Simulation summary

Formula & Space group & Case & Theory & Remark & Result \\
\hline
amorphous InGaZnO4 of low density (4.75 g/cm³) & - & O atom (bonded to 3 In and 1 Ga; 2.61 Å from the defect) at interstitial H (charge -1; as H on metal; nearest metals Ga at 1.7 Å, In at 2.0 Å, In at 2.4 Å, In at 3.2 Å and Ga at 3.4 Å) & r2SCAN meta-GGA & not checked against measurements; a learned potential made the glass; usually not the lowest form at this charge; without the cell's charged background, about 0.2 eV higher per unit of positive charge; with the core hole its sign may differ & initial-state O 1s core-level shift (CLS) from the mean O binding energy in the defect-free film 0.29 eV; initial-state O 1s core-level binding energy shift relative to the same atom in the defect-free structure -0.62 eV \\
diamond cubic Si & Fd-3m & C on Si's site next to interstitial F, charge +1, C1 but nearly Cs symmetry, atom: the defect's C, with 4 Si as neighbours & r2SCAN meta-GGA & - & largest eigenvalue of the on-site force-constant matrix (all other atoms held fixed) 17.0 eV/Å²; middle eigenvalue of the on-site force-constant matrix with all other atoms held fixed 14.1 eV/Å²; smallest eigenvalue of the on-site force-constant matrix with all other atoms held fixed 12.2 eV/Å² \\
the gas-phase reaction RuHF4 → RuF3 + HF & - & - & ωB97M(2)//PBE0-D3(BJ) & not checked against measurements; a lower saddle may have been missed & ΔH‡ (298 K), one step 65.6 kJ mol⁻¹ \\
single gas-phase pair of neutral Be and Ru atoms & - & spin-polarized (unrestricted), lowest state found & scalar-relativistic Hartree-Fock & unlike r2SCAN's & 2M_S at R = 1 Å 2; 2M_S at R = 1.8 Å 4 \\
Ti adatom on freestanding 1L β-arsenene & - & - & dielectric-dependent range-separated hybrid r2SCAN & - & stable charge state at midgap Fermi level 0.00 e; highest accessible stable charge state q 1 e; most negative thermodynamically stable charge -1 e \\
adsorbed CH2CH(O)CHCH on Mo(110) & - & - & RPBE//rev-vdW-DF2 & the same calculation in rev-vdW-DF2 missed its lab check & energy of formation from CH4(g), H2O(g) and H2(g) 4.10 eV \\
perovskite SrTiO3 with 1 Si for Ti in 4 formula units & - & stress-free, space group P4/m, pseudocubic axes a ≤ b ≤ c, single domain at 0 K and fixed strain & DFT-LDA & the same calculation in r2SCAN+rVV10 missed its lab check; omits the quantum motion that keeps real SrTiO3 non-polar & orientationally averaged static dielectric constant 84.7; static dielectric tensor component εaa 92.3; zero-frequency dielectric constant for E ∥ b 92.3; static εr along c 69.5 \\
Rh in place of one Ni atom 1.7 Å below the Ni/Si-terminated NiSi(111) surface & - & axes b < a < c & rev-vdW-DF2 & this method missed its lab check on pure metals & ΔE for host + Rh(s) → host with Rh replacing one Ni + Ni(s, ferromagnetic) -0.48 eV; energy change on moving the impurity to this site from an equivalent site 4.0 Å below the surface -0.04 eV \\
W(110) with a (2×1) overlayer of 0.5 ML O in threefold hollow sites & - & reaction H2 → H* + H* (with one H going to the surface's O), 1.13 nm² periodic slab model & r2SCAN+rVV10 & - & d(H–O) of the new bond in the product 0.96 angstrom \\
formation of [NbO(C4H4O6)(OH)2]⁻ from aqueous [Nb(C4H4O6)(OH)3(H2O)] with release of H2O and H⁺ & - & ligand, in any protonation state: L-tartrate & ωB97M-V/SMD//B3LYP-D4 with 12 explicit outer waters & this method missed its lab check; the method's mean absolute error on like measurements is 1.6 log units & pKa value at 25 °C 3.1; standard Gibbs energy of reaction (ΔrG°) at 25 °C 18.0 kJ mol⁻¹ \\
dissociation of SiH3OCH(CH2N(CH3)2)(CH3)* into dmap* and SiH3* on the Ni-terminated δ-Ni2Si(100) surface (axes b < a < c) & - & dmap: 1-dimethylamino-2-propoxide & r2SCAN+rVV10//rev-vdW-DF2 & not checked against measurements & ΔE_rxn (species adsorbed separately) -0.14 eV \\
tetragonal (P42/nmc) Hf0.5Zr0.5O2 with Be on 3.12% of the cation sites and compensating vacancies on 1.56% of the O sites & - & stress-free, one quasi-random Zr16Hf15BeO63 cell & r2SCAN+rVV10 & this method missed its lab check & energy relative to the polar orthorhombic Pca2_1 phase 18.0 meV per formula unit \\
L21 MgNi2Sn & - & - & DFT (PBEsol) & not checked against measurements & ballistic-limit conductance per cross-sectional area, current crossing the (001) plane 0.915 ×10¹⁵ S/m²; ballistic-limit conductance per cross-sectional area, current crossing the (110) plane 0.921 ×10¹⁵ S/m²; ballistic-limit conductance per cross-sectional area, current crossing the (111) plane 0.940 ×10¹⁵ S/m²; orientation-averaged ballistic conductance per unit area 0.923 ×10¹⁵ S/m² \\
H_O substitutional defect in an Mo(110)/amorphous Al2O3/Mo(110) metal-insulator-metal stack & - & 3-fold Al-coordinated site in a-Al2O3, 8.8 Å from the electrode's outermost plane at interface 1, 8.9×10¹³ cm⁻² & LAK & one site in one model; the defect moves or rebonds away from this site & charge state at the electrode Fermi level 1 e \\
wurtzite-type AlN with indium substituted on 25% of the cation sites & - & stress-free, Al36In12N48 SQS supercell, one configuration & r2SCAN meta-GGA & the same calculation in r2SCAN+rVV10 missed its lab check & high-frequency relative permittivity ε∞ perpendicular to c 4.78; high-frequency dielectric constant parallel to the c axis 4.99 \\
Cl in place of one Pt atom 4.0 Å below the Si-terminated PtSi(011) surface & - & axes b < a < c, Cl relaxes off the site & RPBE on rescaled rev-vdW-DF2 geometries & the same calculation in rev-vdW-DF2 missed its lab check on pure metals; metastable, as a structure with a displaced host atom lies lower & reaction energy for substituting Cl for Pt, consuming HCl(g) and yielding ½ H2(g) and Pt(s) 4.92 eV \\
Si substituting for Hf at a (011)-oriented head-to-tail 90° domain wall in ferroelectric orthorhombic HfO2 (Pca21) & - & (a,c,b) twin with b and c interchanged, q = 0, defect site (0.5, 0.5, 0) in the nonpolar reference cell, 1 defect per 74 Å² of DW, DW migration with each O staying inside its cation tetrahedron & HSE06 on r2SCAN+rVV10 geometries & not checked against measurements & energy barrier for moving the defect-free domain wall over the same wall area 0.060 eV \\
reaction of aqueous OH⁻ with Si(SiH3)3-Cl (a cluster model of Si after halogen etching) that breaks the Si-Cl bond & - & extra explicit H2O: 3, etchant: 1 mol/L, pathway: direct, no adduct & ωB97M-V/SMD//B3LYP-D4 & this method missed its lab check & electronic energy of the reactant complex relative to the isolated reactants -27.2 kJ mol⁻¹; electronic energy of the transition state relative to the separated reactants (Si-O forms, Si-Cl breaks and 2 H transfers) -24.9 kJ/mol; electronic energy of the exit-channel complex relative to the separated-reactant asymptote -141.1 kJ mol⁻¹ \\
T-phase (P4mm) BaTiO3 (001) layer between two grounded Pd (001) contacts & - & 16 cation planes thick, ending in TiO2 below and BaO above, fcc Pd strained to fit the film, abrupt single-domain model, polarized toward the top interface, planes counted from the interface that the polarization points away from & r2SCAN+rVV10 & not checked against measurements & PDOS of cation plane 7 at the Fermi level 8.7e-06 per eV per cation; PDOS of cation plane 8 at the Fermi level 1.2e-07 per eV per cation; PDOS of cation plane 9 at the Fermi level 2e-06 per eV per cation; PDOS of cation plane 10 at the Fermi level 4.2e-08 per eV per cation; PDOS of cation plane 11 at the Fermi level 3.1e-05 per eV per cation; PDOS of cation plane 12 at the Fermi level 1.8e-06 per eV per cation \\
the reaction CH3CH2CH2CH3* → CH3CH2CH2CH2* + H* on Si-terminated NbSi2(10-12) & - & - & rev-vdW-DF2 & the surface itself rearranges & r(C···H) of the scissile bond in the transition structure 1.66 angstrom; ν_imag of the transition state (magnitude, slab frozen) 921 1/cm; Bader charge on the adsorbate in the transition state (net) -0.48 e; ZPE correction to Ea,fwd -0.15 eV \\
OC(O)CC(O)CF2O(ads) → CF2C(O)CC(O)O(ads) + O(ads) on the Cu(111) surface & - & - & optB88-vdW//rev-vdW-DF2 & not checked against measurements & ΔE_rxn (species adsorbed separately) 1.13 eV \\
clean Si(001)-2×1 with a single Sb atom at the nearest non-bonded equivalent surface site & - & reaction PH3(g) → PH2* + H* (dissociative adsorption) at the two atoms of one dimer (bare Si and bare Si), 2.36 nm² simulation cell & rev-vdW-DF2//r2SCAN+rVV10 & r2SCAN+rVV10 missed its lab check on barriers & ETS − E(separated reactants) -0.43 eV; activation energy for the back reaction 1.77 eV \\
reactant complex of the gas-phase protolysis Ni(acac)2 + N2H4 → Ni(NH2NH)(acac) + Hacac & - & triplet; Hacac: acetylacetone (enol), acac: acetylacetonate & ωB97X-D3(BJ) & - & Hirshfeld charge of the first reactant fragment -0.18 e; sum of atomic spin populations over the first reactant 1.95 \\
hydroxylated monoclinic HfO2(-111) surface (2.3 terminal OH/nm², 2.3 bridging OH/nm²) & - & O atom (bonded to C and Si, and to Hf of the surface) of intact adsorbed SiMe3(OMe), adsorbed at an areal density of 0.76/nm² & HSE06 ΔSCF on r2SCAN+rVV10 geometries & not checked against measurements; at best metastable, as a reacted form is lower & core-level O 1s binding-energy shift (relative to O bonded to C and Si in gaseous SiMe3(OMe)) 0.56 eV \\
GaAs(110) (clean surface) & - & etch step HF(g) → F (on 1 Ga) + H (on 1 As) (HF splitting its H-F bond, starting over Ga and As), lateral cell size: 1.35 nm² & HSE06-D3(BJ)//r2SCAN+rVV10 & not checked against measurements & E_act (adsorbed reactants → TS) 0.43 eV; energy of the transition state with respect to the infinitely separated reactants -0.06 eV; energy barrier for the reverse reaction 0.49 eV \\
gallium zinc oxide (amorphous, 5 Ga per 1 Zn) & - & Ga atom (bonded to 4 O; 3.26 Å from the defect) at an O vacancy (charge +2; the missing O was bonded to 1 Ga and 2 Zn; nearest metals Ga at 2.3 Å, Zn at 2.9 Å, Ga at 2.9 Å, Zn at 2.9 Å and Ga at 3.3 Å) & HSE06 on r2SCAN geometries & such values missed their lab check; a learned potential made the glass; the sign means little, as η is near 1 & ⁷¹Ga QCC (C_Q) -16.0 MHz \\
fluorinated α-Al2O3 (0001) surface with an F coverage of 10.2 nm⁻² & - & reaction Al(Me2amd)2* + F* → Al vacancy + AlF(Me2amd)2(g) (Me2amd = N,N'-dimethylacetamidinate) at a top Al atom (originally bonded to 3 F and 3 O), 1.37 nm² supercell with the surface rebuilt & RPBE//r2SCAN+rVV10 & not checked against measurements; the starting site has a lower form; the surface has many rebuilt forms, and lower ones may exist & desorption energy of the volatile etch product 2.40 eV \\
aniline adsorbed on dried amorphous SiO2, with strained, exposed Si and 1.4 free OH per nm² & - & non-dissociative adsorption, θ = 0.69 nm⁻² & RPBE-D3//r2SCAN+rVV10 & the same calculation in r2SCAN+rVV10 missed its lab check; one small patch, and a learned potential made the glass; the surface is metastable, as it has a lower form & E_ads (negative for stable adsorption) -1.61 eV \\
w-aluminum nitride & - & Al-site Ti (Ti(Al)), charge-state-specific ground-state geometry & HSE06 hybrid DFT & not checked against measurements & CTL (+1/0) referenced to the valence band edge, cell volume changed hydrostatically by -1.5% 3.592 eV; CTL (+1/0) referenced to the valence band edge, cell volume changed hydrostatically by +1.5% 3.509 eV; CTL (+1/0) referenced to the valence band edge, -2% in-plane biaxial strain on (001) 3.841 eV; CTL (+1/0) referenced to the valence band edge, +2% in-plane biaxial strain on (001) 3.252 eV; (+1/0) charge transition level above the VBM at -1% strain under uniaxial stress along [100], most favorable defect orientation 3.595 eV; (+1/0) charge transition level above the VBM at +1% strain under uniaxial stress along [100], most favorable defect orientation 3.486 eV \\
2H-WS2 (P63/mmc) with As on 2.08% of the S sites (7.7×10²⁰ cm⁻³) & - & bulk layered crystal, periodic array of neutral dopants, at the undoped r2SCAN+rVV10 lattice, no spin-orbit coupling & LAK on r2SCAN+rVV10 geometries & the same calculation in HSE06 missed its lab check & optical effective mass of holes m*_opt 0.799 mₑ; unscreened plasma energy ħω_p 1.15 eV \\
Ti on Hf's site in a stack of amorphous HfO2 and amorphous SiO2 between TiN(001) electrodes with 1.7 more O per nm² & - & 2.1 Å from the outermost electrode plane at interface 1 (with a-HfO2), site bonded to 1 N and 6 O, 8.6×10¹³ cm⁻² & DFT (PBEsol) & one site in one model; includes a wider rearrangement of the stack; not checked against measurements & formation energy at the electrode's Fermi level (against hcp Ti and hcp Hf) 0.40 eV \\
atomic hydrogen adsorbed on the silicon-terminated (111) surface of CoSi2 & - & hydrogen coverage of 2.0 nm⁻², most stable position & BEEF-vdW on rescaled rev-vdW-DF2 geometries & the same calculation in rev-vdW-DF2 missed its lab check on pure metals; the thin clean slab is slightly more stable with its upper planes slid & E_ads(H) vs. ½ H2(g) (exothermic if < 0) -0.21 eV \\